Calculated properties

According to optB88-vdW//rev-vdW-DF2, the reaction TaF* → Ta* + F* on Si-terminated TaSi2(10-12) precovered with 2.6 SiCl per nm² (1.53 nm² cell) (remark: the same calculation in rev-vdW-DF2 missed its lab check on clean surfaces' barriers) has an E_TS − E_IS, with the adsorbed reactant as initial state of 1.59 eV, a reverse E_a relative to isolated adsorbed products of 0.20 eV and a transition-state energy relative to that on the clean surface, both referenced to the gas phase of -0.13 eV. According to HSE06, aluminum on the silicon site neighboring an interstitial sodium atom in quartz (SiO2) [P3_221] (most favourable atomic arrangement for each defect charge) (remark: the supercell may bias an open shell's anisotropy; not checked against measurements) has a lowest of the three principal elastic dipole components, charge +1, Fermi level pinned to the VBM (positive = lattice dilation) of -1.7 eV, an intermediate principal component of the defect elastic dipole in charge state +1, Fermi energy at the valence-band maximum, positive for a defect that expands the host of 4.2 eV and a largest principal elastic dipole component, q = +1, Fermi level referenced to and set at the VBM (positive sign for lattice dilation) of 11.9 eV. At the r²SCAN+rVV10 with HSE06 band edges + a polaron self-interaction correction level, an interstitial arsenic atom in ZnTe (dopant-favourable growth limit, μ_As − μ_As(elemental) = 0 eV) (remark: a lower state may be missing; not checked against measurements) shows a formation energy at the VBM for charge state 0 of 3.06 eV and a formation energy ΔE_f with the Fermi level at the center of the bandgap of 3.06 eV. According to r²SCAN+rVV10, anatase TiO2 with 1 Y for Ti and 1 Sb for Ti in 16 formula units (lowest arrangement found, stress-free, space group C2, the ideal anatase cell's axes a ≤ b) (remark: not checked against measurements; includes local shifts around the defects) has an average a-axis polar displacement of titanium atoms of 0.007 Å, an average polar shift of Ti in the b direction of 0.007 Å and a c component of the average Ti polar displacement of 0.000 Å. According to HSE06, H-decorated As_Si near the interface of a HfO2/SiO2 stack on Si0.75Ge0.25(001) strained to the Si lattice (3.1 Å into Si0.75Ge0.25 from interface 1 (top (001) face of Si0.75Ge0.25, in contact with SiO2)) (remark: one site in one model; this method missed its lab check) has an A_iso(75As) of the atom with the highest spin population, q = +1 of 331.0 MHz. At the DD-PBE0 level, a molecule of O2 occupying an interstice in an amorphous oxide of In and Ga in the atomic ratio 1:5 (void-adjacent site average, E_F = E_CBM, vs. O2(g)) (remark: a learned potential made the glass; not checked against measurements, and a related check on crystals missed; without dispersion) shows a formation energy in charge state 0 of 1.05 eV, a formation energy in charge state -1 of -0.52 eV and a formation energy in charge state -2 of -1.70 eV. At the PBEsol level, the band of the rock of CH3 bonded to Pt (mixed with the bend of CH bonded to two C and Pt; 5 modes per cell) at the reacting site after the step Pt(MeCp)Me3 → Pt(MeCp)Me2* + Me* on Ru(0001) + 1/4 ML O (hcp hollows, 2×2) (1.0 nm² supercell) (remark: such values missed their lab check in r2SCAN+rVV10; the product may have lower forms) shows an intensity-weighted harmonic frequency ΣI_iω_i/ΣI_i of 806 1/cm. At the HSE06 level, Mg on Ga's site next to Zn on Ga's site in wurtzite GaN [P63mc] (in its lowest form at each charge) (remark: not checked against measurements) shows a ΔE_f (q = -1, E_F = E_VBM) at a hydrostatic volume change ΔV/V_0 = -1.5% of 96 meV, a ΔE_f (q = -1, E_F = E_VBM) at a hydrostatic volume change ΔV/V_0 = +1.5% of -100 meV, a change in defect formation energy at -2% biaxial strain in the (001) plane for charge state -1, with the Fermi level at the VBM of 54 meV, a change in defect formation energy at +2% biaxial strain in the (001) plane for charge state -1, with the Fermi level at the VBM of -266 meV, a formation energy at -1% strain under [100] uniaxial stress relative to the unstrained crystal, charge state -1, energetically most favourable orientation, Fermi level at the valence band maximum of -68 meV and a formation energy at +1% strain under [100] uniaxial stress relative to the unstrained crystal, charge state -1, energetically most favourable orientation, Fermi level at the valence band maximum of -80 meV. According to r²SCAN+rVV10, an F atom (in ClF2; bonded to Cl; F-Cl 1.73 Å) of reacted ClF3 (split into ClF2 (on O) and F (on Ti)) on bare anatase TiO2(101) (coverage 0.86 per nm²) (remark: other products may be lower) has a z coordinate relative to the highest non-hydrogen atom of the slab without adsorbate of 3.3 Å. At the r2SCAN level, Mg-doped Si (Fd-3m, 3.12 at.% substitutional Mg, 1.5×10²¹ cm⁻³) (periodic charge-neutral doping, pristine r2SCAN lattice constants, SOC not included) (remark: not checked against measurements; its carriers are neither clearly free nor bound; the valence band edge is ill-defined) shows an energy of the lowest VBM-derived level in the doped crystal relative to the undoped VBM of -0.633 eV, a VBM spectral weight (lowest split component) of 31 %, a doping-induced shift of the second-lowest VBM-derived level of 0.511 eV and a spectral weight in the next-to-lowest level arising from valence band edge splitting of 65 %. According to r²SCAN+rVV10, the band of the C-C stretch of CH bonded to two C and Ru (the lower in wavenumber of 2 such; one mode per cell) at the reacting site after the step O-H* + RuCp2 → O-Ru(C5H5)* + CpH on hydroxylated monoclinic HfO2(-111), with 2.3 terminal OH and 2.3 bridging OH per nm² (1.3 nm² cell) (remark: such values missed their lab check in r2SCAN+rVV10; the product may have lower forms) has a harmonic frequency ω of 1122 1/cm and a harmonic frequency with H replaced by D of 1064 1/cm. At the r2SCAN level, a Zn atom (neighbours O at 1.93, 1.97, 2.04 and 2.16 Å; nearest metal Zn at 2.68 Å; 3.68 Å from the defect) at interstitial H (charge +1; as a hydroxyl; nearest metals Ga at 2.4 Å, In at 2.6 Å, Ga at 2.7 Å, Zn at 2.9 Å and Ga at 3.2 Å) in amorphous In-Ga-Zn oxide (In:Ga:Zn = 1:3:2) (remark: not checked against measurements; a learned potential made the glass; without the cell's charged background, about 0.2 eV higher per unit of positive charge; with the core hole its sign may differ) shows an initial-state Zn 1s binding energy relative to the average for zinc in the defect-free film of 0.17 eV and a Zn 1s binding energy shift in the initial-state approximation, relative to the same atom without the defect of 0.38 eV. At the PBEsol on rescaled r²SCAN geometries level, cleavage on the (0001) plane of Mg [P63/mmc] (cut between atomic planes 2.57 Å apart) (remark: not checked against measurements) shows a Griffith work of fracture after relaxation in a 1×1 in-plane cell (both fracture surfaces together) of 1.229 J/m2, a rigid W_sep (both faces together, unrelaxed) of 1.232 J/m2 and an ideal cleavage strength (rigid separation, estimated at the opening where the r2SCAN stress peaks) of 6.96 GPa. According to r²SCAN-D4/SMD//B3LYP-D4, the aqueous cleavage of the Ge-H bond of GeH2(GeH3)-H (a cluster model of germanium) by NH2O⁻ (3 further explicit waters, etchant at 1 mol/L, associative path) (remark: this method missed its lab check; no saddle was found, so a constrained structure stands in for it) has a relative free energy of TS2 at 25 °C (Ge-H cleavage, separated reactants taken as zero) of 121.1 kJ/mol. At the HSE06 level, a Si vacancy near the Si/Si0.75Ge0.25(001) interface, with the Si pseudomorphic (2.1 Å into the Si0.75Ge0.25 from interface 1, at a site bonded to 4 Si, Fermi level at the VBM of Si0.75Ge0.25, against Si) (remark: one site in one model; a nearby site is lower; a lower state of another sort isn't counted; not checked against measurements) shows a defect formation energy in charge state +2 of 4.39 eV, a defect formation energy in charge state +1 of 4.27 eV, a defect formation energy in charge state 0 of 4.31 eV and a defect formation energy in charge state -1 of 4.78 eV. According to ωB97M-V//ωB97X-D3(BJ), the gas-phase dissociation SeMePh → SeMe + Ph (remark: not checked against measurements) has a bond dissociation energy (BDE) at 0 K of 3.11 eV. At the r²SCAN + T-matrix and Boltzmann transport level, Nb on Ge's site in diamond-cubic Ge [Fd-3m] (neutral, 1 unpaired electron, Nb relaxed off the site, like an interstitial beside a vacancy, 1e20 defects/cm³) (remark: this method missed its lab check; leaves out scattering by the defect's spin or reorientation; rough, as its electronic state depends on the k-points) shows a phonon thermal conductivity at 300 K with the defect's mass mismatch but unchanged force constants of 58.6 W m⁻¹ K⁻¹ and a phonon thermal conductivity at 300 K with defect-induced force-constant changes but no mass difference of 27.3 W m⁻¹ K⁻¹. At the HSE06-D3(BJ)//r²SCAN+rVV10 level, the reaction PH3(g) → PH2* + H* (dissociative adsorption; PH2 goes to the Ga atom and H to the As atom) at two bonded surface atoms (bare Ga and bare As) on clean GaAs(110) under +3.0% biaxial strain (surface cell area 1.44 nm²) (remark: not checked against measurements) shows an adsorption energy before reaction, E(adsorbed) − E(separated) of -0.96 eV and a reaction energy ΔE, separated reactants → product of -0.78 eV. According to r²SCAN on r²SCAN+rVV10 geometries, 2H-WSe2 (P63/mmc) with Tc on 4.17% of the W sites (6.7×10²⁰ cm⁻³) (bulk layered crystal, periodic array of neutral dopants, at the undoped r2SCAN+rVV10 lattice, site symmetry mm2, no spin-orbit coupling) (remark: not checked against measurements; another form is close in energy, and other methods may prefer it) has a technetium character of the conduction band edge of 7.2 % and a conduction band edge spin splitting (minority minus majority) of -0.069 eV. According to a mean-field microkinetic model on r²SCAN+rVV10//rev-vdW-DF2 (worse than guessing on published processes), thermal Ni2Al3 ALD with the precursor Ni(PF3)4 pulsed before the co-reactant AlH3(N(CH3)3) on aluminum-terminated Ni2Al3(10-11) (doses: 10 Pa for 2 s then 100 Pa for 10 s, with 5 s purges) (remark: this model missed its lab check; the cycles deposit an excess of the co-reactant's metal; the co-reactant alone keeps depositing its own metal) has a net GPC (Al, 100 °C) of 34 atoms/nm², a net GPC (Ni, 100 °C) of 0.00 atoms/nm², a net GPC (Al, 200 °C) of 24000 atoms/nm² and a net GPC (Ni, 200 °C) of 0.00 atoms/nm². At the r2SCAN level, osmium diffusion by exchange with a vacancy in MoP [P-6m2] (Mo-substitutional, in a pair with V_Mo, rich limits at Δμ_i = 0 or zero vacancy formation energy, whichever is reached first, without other compounds) (remark: this method missed its lab check; a structure wasn't relaxed in its final electronic state; diffusion in real samples may be far faster) shows a Mo-rich activation energy for diffusion via equilibrium vacancies of 6.03 eV and a P-rich activation energy for diffusion via equilibrium vacancies of 4.62 eV. According to HSE06-D3//r²SCAN+rVV10, Ti(OiPr)4 adsorbed on fluorinated bixbyite In2O3(111), with 3.4 bridging F per nm² (associative (non-dissociative) adsorption at 0.56 nm⁻²) (remark: not checked against measurements; a bond of the surface opens) has an E_ads (negative for stable adsorption) of -2.85 eV. According to LAK on r²SCAN geometries, heavily doped CdTe (F-43m) with 1.56% substitution of Cd by In ([In] = 2.3×10²⁰ cm⁻³) (regular array of uncharged dopant atoms, r2SCAN+rVV10-optimized cell of the undoped host, spin-orbit effects omitted) (remark: the same calculation in HSE06 missed its lab check; its carriers are neither clearly free nor bound) has a theoretical energy gap change due to doping, between the band edges of host character of -0.064 eV. According to r²SCAN ΔSCF on r²SCAN+rVV10 geometries, a Mo atom (bonded to 2 O and 2 Cl) of intact adsorbed MoO2Cl2 on bare Si(100), with buckled dimers (p(2×2)) (coverage 0.85 per nm²) (remark: not checked against measurements; at best metastable, as a reacted form is lower; about the mean of a spin-split line; less sure for a transition metal in a compound) has a molybdenum 3d5/2 binding-energy shift due to initial-state effects, relative to Mo bonded to 2 O and 2 Cl in an isolated MoO2Cl2 molecule of -0.96 eV. At the ωB97X-D3(BJ) (ωB97X-V for some structures) level, the product complex of the gas-phase abstraction ReCl5 + SiCl3 → ReCl4 + SiCl4 (quartet) shows a ΔS with respect to the free reactants at 298 K and 1 bar of -165.7 J/(mol K). At the LAK on r²SCAN geometries level, a Zn atom (bonded to 4 O; 3.31 Å from the defect) at an O vacancy holding two H (charge 0; as two H on metals; the missing O was bonded to 2 In and 2 Zn; nearest metals Zn at 1.9 Å, In at 2.2 Å, In at 2.5 Å, Zn at 2.7 Å and Zn at 3.6 Å) in amorphous oxide of In and Zn in the atomic ratio 1:5 (remark: such values missed their lab check; a learned potential made the glass) shows a ⁶⁷Zn quadrupole coupling constant (C_Q) of -18.8 MHz. According to RPBE on r²SCAN geometries, silver interstitial migration in Ta4N3 [I4/mmm] (ordered-vacancy NaCl-type structure) (remark: not checked against measurements) has an in-plane migration barrier, (001) plane of 3.95 eV, an upper bound on the migration barrier for three-dimensional diffusion of 4.35 eV and a formation energy of the highest transition state for Ag migration, referenced to bulk Ag of 10.59 eV. At the RPBE//rev-vdW-DF2 level, the dissociation of Ti(CH3)Cl3* into Ti(CH3)Cl2* and Cl* on the Si-terminated C54 TiSi2(111) surface precovered with 17.6 H atoms/nm² (1.36 nm² surface supercell) (remark: the surface itself rearranges; the layer rearranges into a higher form than its reference, and a lower one may exist; it may split as it lands; the layer has a lower arrangement that the search missed; the barrier may be far too high, as the path may not begin at the reactant's lowest pose; the saddle has no imaginary mode on a rigid slab; the search may have missed a lower arrangement of the layer; may include a further rebuilding of the surface; the reactant is unbound in this method, so this means little) shows an E_TS − E_IS, with the adsorbed reactant as initial state of 0.20 eV. According to RPBE + harmonic transition-state theory on rescaled r²SCAN geometries and vibrations, O migration by the interstitial mechanism in TaB2 [P6/mmm] (in the fastest direction, within the (001) plane) (remark: not checked against measurements; the real crystal is probably full of vacancies, unlike this ideal one; a lower path may have been missed; most of the impurity would be trapped at vacancies, so a measured diffusivity would be lower) has a log₁₀[D(100 °C)/(m² s⁻¹)] of -18.0, a log₁₀[D(400 °C)/(m² s⁻¹)] of -13.0, a log₁₀[D(800 °C)/(m² s⁻¹)] of -10.7, an Arrhenius activation energy E_a of diffusion at 400 °C of 0.83 eV and a base-10 logarithm of the Arrhenius prefactor for diffusion in m²/s at 400 °C of -6.9. At the r2SCAN level, beryllium on the boron site neighboring magnesium on the boron site in cubic BN (most favourable atomic arrangement for each defect charge) (remark: not checked against measurements) shows a relaxation volume for q = -1, E_F at the VBM of 12.6 Å3, a charge-state -1 relaxation volume, Fermi level pinned to the conduction band edge of 12.1 Å3, a min. slope of formation energy vs. (001) biaxial tensile strain across orientational variants of the defect, q = -1, E_F = VBM of -510 meV/%, a largest (most positive) strain derivative of the formation energy among defect orientations, (001) biaxial tension, charge state -1, Fermi level at the valence band maximum of -432 meV/%, a dE_f/dε for uniaxial stress ∥ [110] (ε > 0 in tension, q = -1, E_F = E_VBM, min. over orientations) of -271 meV/% and a formation energy change per unit tensile strain under [110] uniaxial stress, highest value over orientations, q = -1, E_F at the valence band maximum of -164 meV/%. At the ωB97M-V//r²SCAN+rVV10 level, the reaction Zr* + 4 F* + 3 HI(g) → ZrFI3(g) + 3 HF(g) at the added Zr atom (originally bonded to 6 F) on β-phase ZrF4(100) with a single added ZrF4 unit (surface unit cell of 1.54 nm²) (remark: r2SCAN+rVV10 missed its lab check on which materials etch) shows an overall reaction energy, normalised to the number of atoms removed of 3.10 eV. According to RPBE//rev-vdW-DF2, the reaction Rh(acac)(cod)* → Rh(acac)* + cod* on Rh(111) precovered with 15.9 Zn per nm² (1.57 nm² cell, acac: acetylacetonate, cod: 1,5-cyclooctadiene) (remark: only an estimate, as no saddle converged; the reactant is unbound in this method, so this means little) has an E_TS − E_IS, with the adsorbed reactant as initial state of 2.17 eV.